First-principles data

V2Si4O13 (P1) / r²SCAN / crystal density 2.31 g/cc / energy relative to the most stable decomposition products 32 meV atom⁻¹ / E_coh per atom 6.21 eV/atom
Ge11Ir5O32 (Pmm2) / r²SCAN / crystal density 8.03 g/cc / energy relative to the most stable decomposition products 49 meV atom⁻¹ / E_coh per atom 5.02 eV/atom / DOS(EF) 0.14 per eV per atom
Fe2W3O12 (Pbcn) / r²SCAN+U / crystal density 4.98 g/cc / energy relative to the most stable decomposition products 44 meV atom⁻¹; vs measured: Fe2W3O12 (tetragonal): density = 7150 kg/m³
Nd(IO3)3 (P21/c) / r²SCAN / crystal density 5.50 g/cc / energy relative to the most stable decomposition products -109 meV atom⁻¹; vs measured: Nd(IO3)3 (phase not stated): density = 5.44 g/cm³ (calculated X-ray density)
spinel MnIn2O4 / r²SCAN+U / crystal density 6.25 g/cc / energy relative to the most stable decomposition products -6 meV atom⁻¹
MgNbAl2 (P4/mmm) / GGA-PBEsol / crystal density 4.29 g/cc / energy relative to the most stable decomposition products 149 meV atom⁻¹ / DOS(EF) 0.47 per eV per atom
La3Ni8P8 (P4/mmm) / r²SCAN / crystal density 6.18 g/cc / energy relative to the most stable decomposition products 53 meV atom⁻¹ / E_coh per atom 4.91 eV/atom / DOS(EF) 0.63 per eV per atom
CaVO(PO4) (C2/c) / r²SCAN+U / crystal density 3.66 g/cc / energy relative to the most stable decomposition products 13 meV atom⁻¹
V31O49 (P1) / r²SCAN / crystal density 4.75 g/cc / energy relative to the most stable decomposition products 44 meV atom⁻¹ / E_coh per atom 6.17 eV/atom / DOS(EF) 0.25 per eV per atom
Mn2As2O7 (P21/c) / r²SCAN / crystal density 4.58 g/cc / energy relative to the most stable decomposition products 65 meV atom⁻¹ / E_coh per atom 4.52 eV/atom
Rb2MgAu9 (Pmm2) / r²SCAN / crystal density 12.25 g/cc / energy relative to the most stable decomposition products 57 meV atom⁻¹ / E_coh per atom 3.10 eV/atom / DOS(EF) 0.27 per eV per atom
Ca16La7ZnSb8O48 (P1) / r²SCANh / crystal density 5.16 g/cc / energy relative to the most stable decomposition products 78 meV atom⁻¹